Relaxed structures from a DFT study of interstitial Co at the 30° Shockley partial in Ge (Fd-3m)

They can include metastable forms and reference structures, such as a clean host or a free molecule. Learned potentials proposed many of the starting structures, and made any amorphous part.

The defect in the dipole's cell (CoGe576, charge +1, net moment 2 μB), relaxed in r2SCAN:
577
Lattice="21.4749 -19.7064 0.976 20.3655 19.7064 -0.8394 0 0 16.0607" pbc="T T T"
Ge 12.514 9.421 -0.337
Ge 28.764 10.264 -0.287
Ge 17.224 6.144 -0.162
Ge 26.485 6.964 -0.194
Ge 26.469 9.414 -0.199
Ge 14.854 10.233 -0.215
Ge 14.881 12.703 -0.191
Ge 21.941 2.859 -0.053
Ge 17.279 3.686 -0.094
Ge 24.243 3.685 -0.08
Ge 24.182 6.139 -0.137
Ge 19.545 6.958 -0.133
Ge 19.525 9.416 -0.148
Ge 21.844 10.234 -0.145
Ge 21.852 12.692 -0.114
Ge 17.221 13.515 -0.124
Ge 24.167 13.514 -0.142
Ge 24.204 15.971 -0.075
Ge 17.282 15.976 -0.045
Ge 19.621 16.807 -0.022
Ge 19.744 -0.417 0.086
Ge 15.2 0.405 0.072
Ge 22.043 0.403 0.062
Ge 12.935 -0.428 0.153
Ge 12.97 -2.899 0.286
Ge 26.888 -2.867 0.266
Ge 29.328 -6.95 0.425
Ge 10.747 -6.3 0.459
Ge 31.664 -6.094 0.526
Ge 10.741 -3.893 0.459
Ge 31.667 -3.597 0.463
Ge 8.408 -7.013 0.582
Ge 6.14 -2.894 0.702
Ge 34.038 -2.84 0.877
Ge 6.203 -0.409 0.878
Ge 3.946 0.428 0.977
Ge 41.297 -0.428 1.11
Ge 39.013 0.415 1.17
Ge 4.233 2.886 1.203
Ge 34.268 -0.391 1.34
Ge 6.603 3.687 1.282
Ge 6.649 6.154 1.368
Ge 34.572 3.762 1.482
Ge 34.593 6.195 1.524
Ge 8.998 6.939 1.58
Ge 29.925 7.038 1.617
Ge 11.347 10.267 1.641
Ge 32.271 2.998 1.718
Ge 13.712 6.136 1.747
Ge 29.94 9.474 1.691
Ge 9.6 -0.652 1.793
Ge 11.434 2.811 1.753
Ge 13.755 3.67 1.832
Ge 27.65 6.15 1.805
Ge 16.04 6.958 1.828
Ge 16.029 9.422 1.807
Ge 25.311 10.229 1.818
Ge 25.312 12.679 1.845
Ge 18.457 2.862 1.938
Ge 25.415 2.863 1.928
Ge 20.769 3.68 1.942
Ge 27.71 3.697 1.861
Ge 20.711 6.136 1.884
Ge 23.024 6.956 1.873
Ge 23 9.41 1.859
Ge 18.358 10.236 1.855
Ge 18.375 12.698 1.887
Ge 20.701 13.517 1.903
Ge 30.083 -0.4 2.011
Ge 25.549 0.407 2.016
Ge 20.753 15.976 1.978
Ge 23.075 16.807 1.957
Ge 16.286 -0.419 2.134
Ge 23.249 -0.419 2.059
Ge 11.749 0.384 2.133
Ge 18.586 0.408 2.091
Ge 18.767 -16.819 2.192
Ge 21.09 -15.986 2.173
Ge 21.144 -13.528 2.245
Ge 21.068 -3.69 2.208
Ge 16.422 -2.874 2.224
Ge 23.38 -2.873 2.213
Ge 16.53 -12.683 2.302
Ge 23.469 -12.708 2.263
Ge 16.527 -10.234 2.329
Ge 23.482 -10.246 2.295
Ge 18.84 -9.417 2.291
Ge 25.812 -9.433 2.343
Ge 18.814 -6.963 2.278
Ge 25.799 -6.97 2.322
Ge 14.174 -6.161 2.345
Ge 21.127 -6.146 2.268
Ge 14.129 -3.707 2.291
Ge 28.082 -3.684 2.319
Ge 32.237 0.634 2.329
Ge 28.127 -6.149 2.404
Ge 9.581 -3.008 2.432
Ge 30.403 -2.826 2.396
Ge 30.493 -10.281 2.51
Ge 11.898 -9.456 2.453
Ge 11.883 -7.016 2.479
Ge 32.843 -6.952 2.571
Ge 7.253 -6.215 2.611
Ge 7.276 -3.776 2.656
Ge 35.192 -6.168 2.782
Ge 7.578 0.375 2.802
Ge 35.24 -3.701 2.866
Ge 37.608 -2.898 2.946
Ge 2.831 -0.427 2.978
Ge 0.547 0.415 3.039
Ge 37.898 -0.439 3.17
Ge 35.64 0.396 3.267
Ge 7.801 2.823 3.271
Ge 35.701 2.883 3.434
Ge 33.438 7.019 3.548
Ge 10.176 6.08 3.624
Ge 31.055 6.315 3.637
Ge 10.172 3.583 3.686
Ge 31.082 3.882 3.68
Ge 12.511 6.937 3.726
Ge 12.515 9.422 3.679
Ge 28.783 10.242 3.733
Ge 26.5 6.972 3.824
Ge 26.474 9.422 3.816
Ge 14.852 10.239 3.802
Ge 14.874 12.711 3.83
Ge 14.949 2.854 3.884
Ge 28.854 2.884 3.877
Ge 17.271 3.679 3.924
Ge 24.249 3.683 3.931
Ge 17.217 6.138 3.854
Ge 24.195 6.138 3.878
Ge 19.539 6.955 3.882
Ge 19.524 9.415 3.865
Ge 21.843 10.235 3.869
Ge 21.858 12.694 3.898
Ge 17.213 13.517 3.898
Ge 24.177 13.515 3.87
Ge 24.225 15.974 3.934
Ge 28.902 0.412 3.996
Ge 21.947 2.86 3.96
Ge 17.267 15.979 3.981
Ge 19.605 16.806 4.001
Ge 19.793 -0.414 4.088
Ge 26.635 -0.418 4.077
Ge 15.074 0.402 4.121
Ge 22.092 0.406 4.065
Ge 22.221 -16.819 4.172
Ge 17.64 -15.983 4.228
Ge 24.561 -15.988 4.195
Ge 17.594 -3.694 4.232
Ge 24.559 -3.697 4.245
Ge 19.897 -2.87 4.204
Ge 12.767 -0.454 4.232
Ge 17.684 -13.527 4.28
Ge 24.622 -13.527 4.274
Ge 19.998 -12.699 4.263
Ge 26.961 -12.716 4.341
Ge 19.997 -10.241 4.295
Ge 15.369 -9.419 4.345
Ge 22.317 -9.425 4.299
Ge 15.345 -6.968 4.34
Ge 22.294 -6.967 4.285
Ge 24.616 -6.155 4.313
Ge 17.652 -6.148 4.287
Ge 12.972 -2.901 4.308
Ge 26.874 -2.866 4.285
Ge 13.065 -10.252 4.437
Ge 26.986 -10.246 4.366
Ge 29.334 -6.95 4.439
Ge 29.326 -9.434 4.488
Ge 10.698 -6.168 4.482
Ge 31.673 -6.098 4.538
Ge 10.683 -3.705 4.49
Ge 31.686 -3.604 4.473
Ge 8.405 -7.016 4.602
Ge 6.184 -2.924 4.708
Ge 6.4 -0.457 4.824
Ge 34.078 -2.865 4.876
Ge 4.098 0.407 4.941
Ge 32.309 0.575 4.884
Ge 41.228 -0.428 5.172
Ge 38.942 0.412 5.245
Ge 4.256 2.876 5.207
Ge 34.466 -0.432 5.253
Ge 6.617 3.678 5.277
Ge 6.658 6.149 5.372
Ge 34.604 3.768 5.48
Ge 34.657 6.234 5.539
Ge 32.291 2.916 5.615
Co 32.288 5.411 5.643
Ge 9.003 6.938 5.59
Ge 29.937 7.027 5.738
Ge 29.949 9.468 5.735
Ge 11.346 10.269 5.657
Ge 11.403 2.793 5.783
Ge 13.701 6.124 5.767
Ge 27.649 6.146 5.828
Ge 16.033 6.949 5.844
Ge 16.027 9.415 5.82
Ge 25.308 10.227 5.835
Ge 30.253 -0.377 5.927
Ge 13.737 3.652 5.852
Ge 27.689 3.698 5.873
Ge 20.712 6.137 5.895
Ge 23.024 6.955 5.883
Ge 22.998 9.409 5.872
Ge 18.357 10.231 5.869
Ge 18.379 12.692 5.898
Ge 25.306 12.676 5.866
Ge 20.705 13.515 5.914
Ge 18.462 2.863 5.95
Ge 25.399 2.861 5.952
Ge 20.772 3.681 5.955
Ge 20.761 15.974 5.985
Ge 23.086 16.808 5.963
Ge 16.325 -0.42 6.099
Ge 23.221 -0.421 6.108
Ge 18.614 0.409 6.073
Ge 25.512 0.407 6.082
Ge 18.758 -16.821 6.219
Ge 21.082 -15.985 6.195
Ge 21.065 -3.69 6.227
Ge 16.427 -2.875 6.231
Ge 23.376 -2.874 6.231
Ge 21.138 -13.526 6.267
Ge 16.597 -12.658 6.317
Ge 23.464 -12.702 6.282
Ge 16.531 -10.212 6.347
Ge 23.483 -10.241 6.312
Ge 18.848 -9.411 6.309
Ge 18.814 -6.958 6.299
Ge 25.806 -6.961 6.337
Ge 21.127 -6.145 6.286
Ge 14.136 -3.71 6.312
Ge 28.1 -3.665 6.329
Ge 11.574 0.357 6.256
Ge 11.896 -9.448 6.441
Ge 25.814 -9.427 6.361
Ge 11.886 -7.013 6.442
Ge 14.181 -6.163 6.354
Ge 28.139 -6.137 6.415
Ge 30.436 -2.812 6.4
Ge 30.494 -10.282 6.525
Ge 32.837 -6.951 6.592
Ge 7.245 -6.22 6.633
Ge 9.548 -2.998 6.582
Ge 7.253 -3.784 6.704
Ge 35.183 -6.163 6.809
Ge 35.225 -3.693 6.906
Ge 2.9 -0.424 6.934
Ge 7.391 0.413 6.926
Ge 37.585 -2.889 6.975
Ge 0.614 0.416 7.008
Ge 37.744 -0.419 7.24
Ge 9.529 -0.646 7.257
Ge 7.765 2.846 7.305
Ge 35.441 0.446 7.361
Ge 35.658 2.911 7.489
Ge 10.167 6.084 7.644
Ge 33.442 7.028 7.594
Ge 10.154 3.59 7.708
Ge 31.151 3.677 7.711
Ge 31.115 6.179 7.748
Ge 12.505 6.938 7.742
Ge 12.514 9.421 7.693
Ge 28.766 10.257 7.746
Ge 26.488 6.965 7.84
Ge 26.468 9.414 7.831
Ge 14.854 10.233 7.815
Ge 14.881 12.703 7.84
Ge 14.964 2.853 7.896
Ge 28.851 2.89 7.873
Ge 17.279 3.686 7.936
Ge 17.224 6.144 7.868
Ge 24.183 6.138 7.893
Ge 19.545 6.958 7.896
Ge 19.525 9.416 7.881
Ge 21.844 10.234 7.885
Ge 21.852 12.693 7.916
Ge 17.22 13.515 7.906
Ge 24.166 13.514 7.888
Ge 29.072 0.443 7.955
Ge 21.938 2.858 7.978
Ge 24.239 3.685 7.952
Ge 17.282 15.976 7.986
Ge 24.204 15.971 7.955
Ge 19.621 16.807 8.009
Ge 19.744 -0.417 8.117
Ge 26.762 -0.414 8.06
Ge 15.2 0.405 8.103
Ge 22.043 0.403 8.093
Ge 22.237 -16.819 8.18
Ge 17.619 -15.986 8.247
Ge 24.575 -15.99 8.2
Ge 17.586 -3.691 8.25
Ge 19.889 -2.871 8.222
Ge 12.935 -0.428 8.183
Ge 17.675 -13.529 8.326
Ge 24.628 -13.528 8.283
Ge 19.991 -12.701 8.285
Ge 19.997 -10.242 8.313
Ge 22.318 -9.424 8.316
Ge 22.3 -6.964 8.3
Ge 17.642 -6.147 8.305
Ge 24.623 -6.149 8.328
Ge 24.567 -3.689 8.258
Ge 12.97 -2.899 8.317
Ge 26.89 -2.866 8.298
Ge 26.968 -12.723 8.351
Ge 26.988 -10.251 8.379
Ge 13.048 -10.229 8.441
Ge 15.364 -9.423 8.37
Ge 15.334 -6.971 8.361
Ge 29.325 -9.435 8.502
Ge 29.328 -6.95 8.456
Ge 10.746 -6.298 8.491
Ge 10.74 -3.892 8.489
Ge 31.668 -3.598 8.498
Ge 8.409 -7.018 8.613
Ge 31.664 -6.095 8.558
Ge 6.14 -2.894 8.732
Ge 34.039 -2.838 8.91
Ge 6.203 -0.409 8.908
Ge 3.946 0.428 9.007
Ge 41.295 -0.427 9.141
Ge 39.011 0.414 9.203
Ge 4.233 2.886 9.234
Ge 6.602 3.687 9.312
Ge 34.262 -0.39 9.381
Ge 6.649 6.154 9.399
Ge 34.57 3.762 9.537
Ge 34.592 6.195 9.577
Ge 8.998 6.939 9.61
Ge 29.942 9.469 9.725
Ge 11.347 10.267 9.671
Ge 9.6 -0.652 9.824
Ge 11.435 2.811 9.783
Ge 32.27 2.998 9.769
Ge 13.712 6.136 9.777
Ge 27.644 6.15 9.839
Ge 29.924 7.032 9.751
Ge 16.029 9.422 9.838
Ge 25.311 10.229 9.85
Ge 13.755 3.67 9.862
Ge 27.705 3.698 9.897
Ge 20.711 6.136 9.913
Ge 16.04 6.958 9.859
Ge 23.023 6.956 9.903
Ge 23 9.41 9.889
Ge 18.358 10.236 9.885
Ge 18.375 12.697 9.917
Ge 25.312 12.679 9.875
Ge 20.701 13.517 9.933
Ge 25.55 0.407 10.048
Ge 18.457 2.862 9.969
Ge 25.412 2.862 9.958
Ge 20.769 3.68 9.974
Ge 20.753 15.976 10.008
Ge 23.075 16.807 9.988
Ge 23.25 -0.419 10.09
Ge 30.09 -0.396 10.051
Ge 18.586 0.408 10.122
Ge 18.767 -16.819 10.226
Ge 21.089 -15.986 10.202
Ge 21.068 -3.69 10.239
Ge 23.38 -2.873 10.244
Ge 16.286 -0.419 10.164
Ge 11.749 0.384 10.163
Ge 21.144 -13.528 10.281
Ge 16.528 -12.682 10.34
Ge 23.469 -12.708 10.295
Ge 23.483 -10.247 10.326
Ge 18.84 -9.417 10.323
Ge 18.814 -6.963 10.31
Ge 21.128 -6.146 10.298
Ge 14.129 -3.707 10.322
Ge 16.422 -2.874 10.255
Ge 16.528 -10.233 10.365
Ge 25.812 -9.433 10.374
Ge 25.799 -6.969 10.353
Ge 14.174 -6.16 10.378
Ge 28.128 -6.148 10.435
Ge 28.084 -3.683 10.35
Ge 30.404 -2.824 10.429
Ge 32.24 0.636 10.391
Ge 30.493 -10.281 10.541
Ge 11.899 -9.455 10.489
Ge 11.883 -7.015 10.51
Ge 9.581 -3.008 10.464
Ge 32.843 -6.953 10.602
Ge 7.253 -6.216 10.641
Ge 7.276 -3.777 10.685
Ge 35.192 -6.168 10.812
Ge 7.578 0.376 10.832
Ge 35.239 -3.701 10.899
Ge 37.608 -2.899 10.977
Ge 2.831 -0.427 11.008
Ge 0.547 0.415 11.069
Ge 37.896 -0.441 11.204
Ge 35.64 0.394 11.303
Ge 7.801 2.824 11.302
Ge 35.706 2.879 11.487
Ge 33.433 7.017 11.597
Ge 10.172 3.583 11.716
Ge 31.094 3.883 11.733
Ge 10.177 6.08 11.654
Ge 31.1 6.288 11.735
Ge 12.515 9.422 11.71
Ge 12.511 6.937 11.756
Ge 26.474 9.421 11.846
Ge 14.852 10.239 11.833
Ge 28.783 10.243 11.768
Ge 14.949 2.854 11.915
Ge 28.866 2.886 11.9
Ge 17.217 6.138 11.884
Ge 24.192 6.138 11.909
Ge 19.539 6.956 11.912
Ge 26.495 6.971 11.859
Ge 19.524 9.415 11.895
Ge 21.843 10.235 11.899
Ge 14.874 12.711 11.861
Ge 21.859 12.694 11.928
Ge 17.214 13.516 11.929
Ge 24.177 13.515 11.9
Ge 28.902 0.415 12.03
Ge 21.948 2.86 11.991
Ge 17.272 3.679 11.954
Ge 24.25 3.683 11.964
Ge 17.268 15.977 12.011
Ge 24.225 15.974 11.964
Ge 19.606 16.806 12.031
Ge 19.794 -0.414 12.118
Ge 26.637 -0.418 12.109
Ge 22.092 0.406 12.095
Ge 22.221 -16.819 12.202
Ge 24.561 -15.988 12.225
Ge 19.897 -2.869 12.235
Ge 15.074 0.402 12.152
Ge 17.64 -15.98 12.258
Ge 17.675 -13.523 12.325
Ge 24.622 -13.527 12.306
Ge 19.99 -12.701 12.295
Ge 19.995 -10.243 12.327
Ge 22.315 -9.426 12.33
Ge 22.293 -6.968 12.316
Ge 24.615 -6.156 12.344
Ge 17.653 -6.147 12.318
Ge 17.595 -3.694 12.263
Ge 24.559 -3.698 12.276
Ge 12.971 -2.901 12.339
Ge 26.873 -2.866 12.316
Ge 12.766 -0.454 12.262
Ge 26.961 -12.716 12.372
Ge 26.986 -10.246 12.396
Ge 15.37 -9.417 12.382
Ge 15.347 -6.968 12.372
Ge 13.072 -10.26 12.463
Ge 29.326 -9.434 12.519
Ge 29.334 -6.95 12.469
Ge 10.699 -6.17 12.515
Ge 10.683 -3.707 12.521
Ge 31.686 -3.604 12.504
Ge 8.405 -7.016 12.632
Ge 31.673 -6.098 12.568
Ge 6.183 -2.924 12.737
Ge 34.076 -2.861 12.906
Ge 6.4 -0.457 12.853
Ge 4.098 0.407 12.971
Ge 32.311 0.633 12.958
Ge 41.229 -0.428 13.202
Ge 4.255 2.876 13.237
Ge 34.449 -0.429 13.283
Ge 38.944 0.413 13.275
Ge 6.616 3.678 13.307
Ge 6.658 6.148 13.403
Ge 34.586 3.777 13.507
Ge 32.294 2.985 13.635
Ge 34.598 6.213 13.576
Ge 9.004 6.938 13.62
Ge 11.346 10.269 13.687
Ge 11.403 2.793 13.814
Ge 13.701 6.124 13.797
Ge 29.945 7.023 13.769
Ge 29.943 9.459 13.768
Ge 13.737 3.652 13.883
Ge 27.7 3.703 13.902
Ge 20.711 6.137 13.926
Ge 27.656 6.156 13.859
Ge 16.033 6.949 13.875
Ge 23.022 6.955 13.914
Ge 16.027 9.415 13.85
Ge 22.998 9.409 13.903
Ge 18.358 10.23 13.9
Ge 25.308 10.227 13.865
Ge 18.38 12.692 13.929
Ge 25.306 12.676 13.897
Ge 20.706 13.515 13.945
Ge 30.264 -0.372 13.955
Ge 18.463 2.863 13.981
Ge 25.41 2.865 13.982
Ge 20.773 3.681 13.986
Ge 20.762 15.974 14.016
Ge 23.087 16.808 13.993
Ge 16.324 -0.42 14.129
Ge 23.222 -0.42 14.138
Ge 18.614 0.409 14.103
Ge 25.511 0.409 14.112
Ge 18.759 -16.82 14.248
Ge 21.083 -15.985 14.226
Ge 21.135 -13.526 14.296
Ge 16.536 -12.68 14.345
Ge 23.462 -12.702 14.312
Ge 23.482 -10.241 14.342
Ge 18.841 -9.416 14.339
Ge 18.812 -6.962 14.329
Ge 21.125 -6.147 14.316
Ge 14.135 -3.711 14.343
Ge 21.065 -3.691 14.257
Ge 16.427 -2.876 14.262
Ge 23.375 -2.874 14.261
Ge 11.574 0.358 14.286
Ge 16.53 -10.231 14.377
Ge 25.813 -9.427 14.391
Ge 25.806 -6.961 14.367
Ge 14.179 -6.165 14.384
Ge 28.138 -6.136 14.445
Ge 28.101 -3.665 14.359
Ge 30.435 -2.807 14.428
Ge 11.896 -9.46 14.473
Ge 11.887 -7.023 14.473
Ge 30.494 -10.282 14.555
Ge 32.838 -6.951 14.621
Ge 9.548 -2.998 14.613
Ge 7.244 -6.218 14.662
Ge 7.253 -3.782 14.733
Ge 35.183 -6.162 14.839
Ge 35.226 -3.692 14.933
Ge 37.587 -2.89 15.004
Ge 2.9 -0.425 14.965
Ge 0.615 0.416 15.038
Ge 7.391 0.413 14.956
Ge 9.529 -0.646 15.287
Ge 37.747 -0.422 15.268
Ge 7.764 2.846 15.335
Ge 35.446 0.443 15.381
Ge 35.664 2.908 15.494
Ge 33.435 7.018 15.605
Ge 10.154 3.59 15.738
Ge 31.153 3.697 15.724
Ge 10.167 6.084 15.674
Ge 31.146 6.159 15.714
Ge 12.506 6.938 15.773
Ge 14.964 2.853 15.926
Ge 28.866 2.889 15.904
Ge 29.066 0.442 15.975
Ge 26.76 -0.415 16.088
Ge 22.237 -16.819 16.21
Ge 24.574 -15.99 16.23
Ge 17.62 -15.983 16.276
Ge 17.666 -13.525 16.339
Ge 24.628 -13.528 16.312
Ge 19.984 -12.702 16.313
Ge 19.996 -10.243 16.342
Ge 22.316 -9.424 16.346
Ge 22.299 -6.965 16.33
Ge 17.641 -6.147 16.335
Ge 17.586 -3.691 16.28
Ge 24.566 -3.69 16.288
Ge 19.889 -2.871 16.252
Ge 26.968 -12.723 16.381
Ge 26.988 -10.251 16.409
Ge 15.364 -9.424 16.394
Ge 15.335 -6.973 16.389
Ge 24.622 -6.15 16.358
Ge 13.054 -10.242 16.476
Ge 29.325 -9.435 16.532
